Calculated properties

When rhombohedral MgInSb (R3m, no. 160) is calculated with r²SCAN, the mean density of states in a window of roughly ±0.2 eV centred on E$_F$ is 0.308 states/eV per atom. When monoclinic InAlAg$_2$O$_4$ (P2/m, no. 10) is calculated with SevenNet-0 (machine-learned potential), the incompressibility is 123 GPa. When tetragonal In$_4$B$_2$Sb$_3$As$_3$ (P$\bar{4}$m2, no. 115) is calculated with PET-MAD-S 1.6 (machine-learned potential), the shear modulus (VRH average) is 28.32 GPa, the E$_{Hill}$ is 73.84 GPa, the C$_{11}$ is 92.84 GPa, the C$_{12}$ is 41.65 GPa, the C$_{13}$ is 48.13 GPa and the C$_{33}$ is 104.9 GPa. We ran PET-MAD-S 1.6+D3(BJ) (machine-learned potential) on triclinic C$_{28}$H$_{14}$I$_2$N$_4$ (P$\bar{1}$, no. 2) (remark: doubtful: it relaxed to a cell whose proportions differ from the given one's by over 8%) and found that its lowest q = 0 optical phonon frequency ν$_{opt}$ (minus sign if imaginary) is 36.01 cm⁻¹. We ran PBEsol on trigonal Zn$_3$Be$_3$SeTe$_5$ (P3m1, no. 156) and found that its orientationally averaged effective hole mass (harmonic average) is 0.322 m_0, its shear modulus (VRH average) is 30.68 GPa, its E$_{Hill}$ is 77.97 GPa, its C$_{11}$ is 99.03 GPa and its C$_{12}$ is 36.94 GPa. When orthorhombic Ga$_2$CuTi (Cmcm, no. 63) (on the lattice of ScCuGa2) is calculated with r2SCAN+SOC, the mean density of states in a window of roughly ±0.2 eV centred on E$_F$ is 0.646 states/eV per atom. We ran PBEsol on orthorhombic InAu$_6$Sb (Pmm2, no. 25) (+3% uniaxial strain along [100], other dimensions held) (remark: doubtful: the k-mesh, or the interpolation on it, may be too coarse) and found that its mean density of states in a window of roughly ±0.2 eV centred on E$_F$ is 0.309 states/eV per atom. When 4H-silicon carbide (started as P63mc (form 1)) is calculated with r²SCAN, the E$_f$ is -0.36 eV atom⁻¹. Experimentally, it has a formation enthalpy of -66.6 kJ/mol (4H). When WPd3Rh5 (Imm2) is calculated with SevenNet-l3i5 (machine-learned potential), the shear modulus (VRH average) is 71.03 GPa, the E$_{Hill}$ is 193.9 GPa, the Hill-averaged Poisson ratio is 0.365, the longitudinal sound velocity v$_l$ (polycrystalline) is 5.136 km s⁻¹, the shear sound speed (polycrystalline) is 2.368 km s⁻¹ and the Θ$_D$ (elastic) is 323.3 K. We ran PET-OMat-S (machine-learned potential) on ReTiSe4 (Cmmm) and found that its E$_f$ is -0.42 eV atom⁻¹. When rhombohedral La$_2$Te$_2$S (R$\bar{3}$m, no. 166) (-3% biaxial strain in the (0001) plane) is calculated with HSE06+D3, the calculated minimum direct band gap is 1.607 eV, the orientationally averaged effective hole mass (harmonic average) is 0.537 m_0, the strain energy E$_s$ is 14.07 meV atom⁻¹ and the mean in-plane normal stress in the tension-positive convention is -2.282 GPa. We ran HSE06 on orthorhombic CuIrLa (Imma, no. 74) and found that its calculated band-gap energy is 0.00 eV. We ran r²SCAN on hexagonal InPt$_2$ (P6$_3$/mmc, no. 194) (+2% biaxial strain in the (0001) plane, other dimensions held) and found that its calculated band-gap energy is 0.00 eV. We ran PET-OMat-S (machine-learned potential) on monoclinic potassium tetrachloroplumbate(II) (K$_2$PbCl$_4$) (C2/m, no. 12) (remark: without LO-TO splitting) and found that its highest phonon wavenumber at q = 0 (without LO–TO splitting) is 210 cm⁻¹. When monoclinic C$_{10}$H$_2$Cl$_2$O$_2$S$_2$ (P2$_1$/c, no. 14) is calculated with rVV10 (remark: without LO-TO splitting), the highest phonon wavenumber at q = 0 (without LO–TO splitting) is 3162 cm⁻¹. When Cu2HgSnS2Se2 (Fmm2) is calculated with r²SCAN, the mean atomic volume is 23.0 Å³ per atom. We ran HSEsol on tetragonal In$_3$Os (P4$_2$/mnm, no. 136) and found that its mean atomic volume is 22.0 Å³ per atom. We ran LDA on rhombohedral AgNCO (R3m, no. 160) and found that its calculated minimum direct band gap is 1.700 eV. We ran r2SCAN-L on orthorhombic MoNb$_2$Hf (Immm, no. 71) and found that its calculated band-gap energy is 0.00 eV. When monoclinic Cd$_2$BeTe$_2$Se (Cm, no. 8) is calculated with HSE12, the calculated minimum direct band gap is 1.908 eV. When double perovskite DyBa$_2$SbO$_6$ is calculated with PBEsol+SOC, the largest atomic spin magnetic moment is 4.739 Bohr magnetons and the largest absolute orbital contribution to an atom's magnetic moment is 2.575 Bohr magnetons. When orthorhombic-I zirconia is calculated with TASK, the conduction-band effective mass is 1.61 m_0. We ran r2SCAN+D3(BJ)-ATM on orthorhombic C$_2$H$_6$IAs (Pbca, no. 61) and found that its E$_f$ is -0.21 eV atom⁻¹. When monoclinic Sn$_4$CuPd$_2$Ni (C2/m, no. 12) (-2.4% uniaxial strain along [001]) is calculated with PBEsol, the mean atomic volume is 18.5 Å³ per atom.